## Au2CuAg2Sn (#160)
PET-MAD-S 1.6 (machine-learned potential) results
elastic constant C11: 113.4 GPa
elastic constant C12: 90.80 GPa
elastic constant C13: 71.91 GPa
elastic constant C33: 78.34 GPa
elastic constant C44: -1.31 GPa

## Nb3MoO6 (#146)
PET-OMat-S (machine-learned potential) results
remark: doubtful: the cell is unstable against strain in DFT
elastic constant C11: 215.9 GPa
elastic constant C12: 211.9 GPa
elastic constant C13: 203.3 GPa
elastic constant C33: 295.1 GPa
elastic constant C44: 129.8 GPa

## Mg2Pd3Ga (#164)
PET-OMAD-S (machine-learned potential) results
elastic constant C11: 179.0 GPa
elastic constant C12: 96.52 GPa
elastic constant C13: 69.03 GPa
elastic constant C33: 201.5 GPa
elastic constant C44: 18.57 GPa

## SrAu2O2 (#141)
MACE-MPA-0 (machine-learned potential) results
elastic constant C11: 91.73 GPa
elastic constant C12: 22.92 GPa
elastic constant C13: 46.36 GPa
elastic constant C33: 147.6 GPa
elastic constant C44: -33.02 GPa
highest zone-centre vibration of the computed cell: 506.4 cm⁻¹

## TaZn5 (#189)
PET-MAD-S 1.6 (machine-learned potential) results
elastic constant C11: 100.1 GPa
elastic constant C12: 134.3 GPa
elastic constant C13: 70.74 GPa
elastic constant C33: 169.7 GPa
elastic constant C44: 54.04 GPa

## Mg2Pb3 (R-3m)
HISS results
elastic constant C11: 57.92 GPa
elastic constant C12: 28.03 GPa
elastic constant C13: 32.95 GPa
elastic constant C33: 78.25 GPa
elastic constant C44: -1.46 GPa

## FeGa2Si (P63/mmc)
PBEsol results
remark: doubtful: the cell is unstable against strain in DFT
elastic constant C11: 172.7 GPa
elastic constant C12: 213.1 GPa
elastic constant C13: 67.50 GPa
elastic constant C33: 230.3 GPa
elastic constant C44: 36.53 GPa

## LaLi4Ag2 (#139)
PET-OMAD-S (machine-learned potential) results
elastic constant C11: 31.77 GPa
elastic constant C12: 36.29 GPa
elastic constant C13: 18.96 GPa
elastic constant C33: 73.25 GPa
elastic constant C44: 5.80 GPa

## ScCo3B (#221)
HSE06 results
remark: doubtful
elastic constant C11: 291.3 GPa
elastic constant C12: 46.86 GPa
elastic constant C44: -206.6 GPa

## RePt8 (#139)
GFN1-xTB (tight binding) results
elastic constant C11: 179.0 GPa
elastic constant C12: 189.3 GPa
elastic constant C13: 169.2 GPa
elastic constant C33: 196.6 GPa
elastic constant C44: 9.95 GPa

## SrBa2Zn2Ga2 (#166)
PET-OMat-S (machine-learned potential) results
elastic constant C11: 24.54 GPa
elastic constant C12: -2.75 GPa
elastic constant C13: 0.06 GPa
elastic constant C33: 0.53 GPa
elastic constant C44: 0.10 GPa

## KICl2 (#166)
PET-OMat-S (machine-learned potential) results
elastic constant C11: 10.06 GPa
elastic constant C12: 13.03 GPa
elastic constant C13: 4.82 GPa
elastic constant C33: 4.24 GPa
elastic constant C44: 3.78 GPa

## SrSn2Sb2 (#166)
PET-OMat-S (machine-learned potential) results
remark: doubtful: the cell is unstable against strain in DFT
elastic constant C11: 38.81 GPa
elastic constant C12: 16.82 GPa
elastic constant C13: 9.44 GPa
elastic constant C33: 14.29 GPa
elastic constant C44: -8.74 GPa

## B7P2N3Sb2 (R3m)
PET-MAD-S 1.6 (machine-learned potential) results
remark: doubtful: the cell is unstable against strain in DFT
elastic constant C11: -212.5 GPa
elastic constant C12: 543.5 GPa
elastic constant C13: 107.3 GPa
elastic constant C33: 416.9 GPa
elastic constant C44: 24.61 GPa

## KCaBN2 (#119)
PBEsol results
remark: doubtful: the cell is unstable against strain in DFT
elastic constant C11: 52.29 GPa
elastic constant C12: 70.18 GPa
elastic constant C13: 35.85 GPa
elastic constant C33: 53.93 GPa
elastic constant C44: -2.42 GPa

## ScMgPt2Al (I-4m2)
SevenNet-0 (machine-learned potential) results
elastic constant C11: 120.6 GPa
elastic constant C12: 136.8 GPa
elastic constant C13: 114.6 GPa
elastic constant C33: 284.6 GPa
elastic constant C44: -4.49 GPa

## In4LaCd (#123)
PET-OMAD-S (machine-learned potential) results
elastic constant C11: 49.34 GPa
elastic constant C12: 54.48 GPa
elastic constant C13: 34.76 GPa
elastic constant C33: 102.2 GPa
elastic constant C44: 20.28 GPa

## TaAu2Cu (#99)
EAM (force field) results
elastic constant C11: 231.0 GPa
elastic constant C12: 82.42 GPa
elastic constant C13: 143.7 GPa
elastic constant C33: 182.0 GPa
elastic constant C44: 51.36 GPa

## Ta2Ir (#139)
PBEsol results
remark: doubtful: the cell is unstable against strain in DFT
elastic constant C11: 286.5 GPa
elastic constant C12: 315.7 GPa
elastic constant C13: 199.2 GPa
elastic constant C33: 364.5 GPa
elastic constant C44: 98.06 GPa

## TiCu3 (#221)
HSE12s results
remark: doubtful
elastic constant C11: 102.6 GPa
elastic constant C12: 148.6 GPa
elastic constant C44: -50.88 GPa

## AgGeSb (#216)
PET-OMAD-S (machine-learned potential) results
elastic constant C11: 73.60 GPa
elastic constant C12: 65.71 GPa
elastic constant C44: -16.25 GPa

## Sc3GaN (#194)
MACE-MPA-0 (machine-learned potential) results
elastic constant C11: 183.5 GPa
elastic constant C12: 40.55 GPa
elastic constant C13: 12.27 GPa
elastic constant C33: 190.4 GPa
elastic constant C44: -0.62 GPa

## Rh2AuGe (P4/mmm)
PET-OMat-S (machine-learned potential) results
elastic constant C11: 300.7 GPa
elastic constant C12: 76.61 GPa
elastic constant C13: 163.7 GPa
elastic constant C33: 218.5 GPa
elastic constant C44: 79.55 GPa

## Hf5In (#123)
PET-MAD-S 1.6 (machine-learned potential) results
remark: doubtful: the cell is unstable against strain in DFT
elastic constant C11: 66.56 GPa
elastic constant C12: 128.3 GPa
elastic constant C13: 78.46 GPa
elastic constant C33: 143.9 GPa
elastic constant C44: 67.05 GPa

## KLiO (#216)
MACE-MPA-0+D3(BJ) (machine-learned potential) results
remark: doubtful: the cell is unstable against strain in DFT
elastic constant C11: 82.49 GPa
elastic constant C12: 20.73 GPa
elastic constant C44: -69.48 GPa

## InHf4N4 (I4/m)
PET-OMat-S (machine-learned potential) results
elastic constant C11: 71.53 GPa
elastic constant C12: 302.6 GPa
elastic constant C13: 81.07 GPa
elastic constant C33: 489.8 GPa
elastic constant C44: 73.59 GPa

## Sr2CuCoSi2 (#115)
SevenNet-0 (machine-learned potential) results
elastic constant C11: 70.97 GPa
elastic constant C12: 15.72 GPa
elastic constant C13: 6.30 GPa
elastic constant C33: -16.99 GPa
elastic constant C44: 6.49 GPa

## Zr6CuAg (#200)
EAM (force field) results
elastic constant C11: 185.3 GPa
elastic constant C12: 45.83 GPa
elastic constant C44: -52.76 GPa

## V (Im-3m)
PET-OMAD-S (machine-learned potential) results
elastic constant C11: 214.2 GPa
elastic constant C12: 136.2 GPa
elastic constant C44: -5.29 GPa
measured: C11 = 228.7 GPa (cubic, single crystal, 300 K), C12 = 119 GPa (cubic, single crystal, 293 K), C44 = 42.5 GPa (single crystal, 293 K, ultrasonic)

## C3Si7 (#160)
MACE-MPA-0 (machine-learned potential) results
elastic constant C11: 146.4 GPa
elastic constant C12: 62.26 GPa
elastic constant C13: 105.2 GPa
elastic constant C33: 176.8 GPa
elastic constant C44: -12.30 GPa

## Sr2LaFeO6 (Fm-3m)
BLYP results
remark: not the ground state
elastic constant C11: 219.1 GPa
elastic constant C12: 72.91 GPa
elastic constant C44: -48.54 GPa
largest spin moment on one atom: 2.451 μB

## NiAg4Al5 (#123)
PBEsol results
remark: doubtful: the cell is unstable against strain in DFT
elastic constant C11: 169.7 GPa
elastic constant C12: 94.02 GPa
elastic constant C13: 89.48 GPa
elastic constant C33: 137.9 GPa
elastic constant C44: -39.50 GPa